DFT results

| formula | space group | system | method | remark | result |
|---|---|---|---|---|---|
| amorphous SiO2 with a surface OH density of 4.1 nm⁻² | - | Si atom (in a molecule with no bond to the surface; bonded to H and 3 N) of intact adsorbed SiH(NMe2)3, adsorbate coverage of 0.69 per nm² | PBEsol ΔSCF on r2SCAN+rVV10 geometries | its lab check passed, but had no case like this; one small patch, and a learned potential made the glass; the surface is metastable, as it has a lower form | binding energy E_b of the silicon 2p3/2 level with respect to the vacuum level of the surface without adsorbates (calibrated to one measured line) 106.62 eV; silicon 2p3/2 core-electron binding energy shift (ΔCEBE) from the same level in the substrate -1.96 eV |
| unsupported (-101) nanosheet comprising 8 cationic layers of m-ZrO2 (P21/c) | - | HF adsorbed on both faces, 1 per 35 Å² on each | r2SCAN+rVV10 | not checked against measurements | surface energy γ (mean of both faces, relative to the crystal and free HF at 0 K) 0.57 J/m^2; energy measured from the monoclinic (P21/c) bulk and a reservoir of free HF at 0 K 156.1 meV per cation; binding energy per adsorbed HF relative to the pristine film (negative for favorable binding) -2.404 eV |
| OH-terminated amorphous Al2O3 (7.2 OH nm⁻²) | - | MoO2Cl2 adsorbed on a full inhibitor layer of 1,2-ethanedithiol (bound by ethanedithiol + OH* → C2H5S2* + H2O; 2.7 per nm²), 1.11 nm² of surface per supercell | transition-state theory on optB88-vdW//r2SCAN+rVV10 | not checked against measurements; one patch of a glass that a learned potential made; the slab has a lower form; with estimated vibrations | molecular desorption activation energy from the local Arrhenius slope at 400 °C 1.02 eV; 250 °C rate constant for desorption as the intact molecule, as log10(k/s⁻¹) 8.8; 400 °C rate constant for desorption as the intact molecule, as log10(k/s⁻¹) 11.0; 550 °C rate constant for desorption as the intact molecule, as log10(k/s⁻¹) 12.4 |
| InGaZnO4 in the amorphous phase | - | O atom (neighbours Ga at 1.90 Å (which has 6 O), In at 2.03 Å (4 O), In at 2.09 Å (6 O)), quenched sample no. 4, free of defects, convolved with a 1 eV broadening function, energies calibrated on the observed peak of ZnO | LAK with a full core hole on r2SCAN geometries | such values missed their lab check; a learned potential made the glass | onset energy of the oxygen K-edge NEXAFS spectrum at the 0.25 Mb level 531.54 eV; center of gravity of the O K-edge absorption from 528 to 548 eV 538.72 eV; O K-edge XANES peak energy (peak 1 of 3) 532.8 eV; O K-edge NEXAFS peak energy (2nd peak out of 3) 535.2 eV; energy of the 3rd of 3 absorption maxima at the oxygen K edge 539.9 eV |
| O at an interstitial site in amorphous In-Ga-Zn oxide (In:Ga:Zn = 4:2:3 at. ratio) | - | at a site where it rests at charge 0 as a peroxide ion, with O bonded to In at 2.12 Å, In at 2.20 Å, In at 2.55 Å, and O bonded to Zn at 1.94 Å, In at 2.18 Å, Ga at 2.23 Å, Fermi level at the conduction band minimum, against ½O2 | DFT (r2SCAN) | a learned potential made the glass; not checked against measurements, and a related check on crystals missed; one site in one model | E^f (q = 0) 0.77 eV |
| diamond cubic Si | Fd-3m | Se–vacancy pair (Se_Si–V_Si), charge state -1, total spin 1/2, point group approx. Cs | DD-PBE0 on HSE06 geometries | sensitive to the k-mesh | combined contribution of all selenium atoms to the net spin magnetisation 0.01 electrons; combined contribution of all silicon atoms to the net spin magnetisation 0.99 electrons |
| gas-phase dissociative ionization e⁻ + CH3CO → CMe + O⁺ + 2 e⁻ | - | parent molecule: acetyl radical | CCSD(T)//ωB97X-D3(BJ) | not checked against measurements | thermodynamic threshold (T = 0 K) 21.25 eV |
| threefold-coordinated Si atom with one dangling bond and three C neighbours, near the interface between SiO2 and 4H-SiC(11-20) | - | 0.8 Å into the 4H-SiC from interface 2, total charge +1, reaction: Si-H + H in a bond of the channel → bare Si + H2 | DFT (r2SCAN) | one path at one site in one model; an end point may not be fully relaxed; a higher saddle may be missing; more than one step, with one saddle converged; the same calculation in HSE06 missed its lab check | energy of the transition state relative to the neutral dangling bond alone, H2 in the gas and a hole at the valence edge of 4H-SiC 0.41 eV |